DFT results

With DFT-LDA, we obtain for YLuAl2O6 in I-42m a density of 7.124 g/cm³, a mean distance to the nearest neighbour of 1.938 Å, a lattice constant a of 5.125 Å, a lattice constant c of 7.345 Å and a mean distance from the Y site to its 12 nearest neighbours of 2.590 Å.

With r2SCAN meta-GGA, we obtain for LaB6 (lanthanum hexaboride) in Pm-3m (remark: without LO-TO splitting) a highest zone-center phonon of 1257 cm⁻¹. Experimentally, it has a highest zone-centre phonon of 1262 cm⁻¹ (single crystal, A1g mode, highest of the Raman-active modes, Raman scattering).

Calculations on Ba3ZrTi2O9 in P4/mmm (-3.6% biaxial strain in the (001) plane, other dimensions held) with PET-OMAD-S (machine-learned potential) yield an energy relative to the unstrained cell of 48.07 meV/atom and a mean in-plane stress, positive in tension of -17.75 GPa.

Calculations on In3GaTe4 in I422 (+4.5% biaxial strain in the (001) plane) with PET-MAD-S 1.6 (machine-learned potential) yield a volume of 34 Å³ per atom.